Simulation summary

VSn₂S₃Te₂Se (space group Cm) was studied in MS0, where its calculated band gap equals 0.00 eV.
In experiments on NaNbO3 (perovskite, Pbcm), the band gap is 3.3 eV. Within HSE06, NaNbO₃ (sodium niobate) (space group P4mm) is found to have a calculated band gap of 3.14 eV.
AgIrS₂ (space group P-3m1) (with the lattice vectors of NaIrS₂) was studied in HSE06, where its calculated band gap equals 1.35 eV.
C₆H₁₄S₅ (space group C2) (at 3 GPa) was studied in LDA, where its calculated band gap equals 3.58 eV.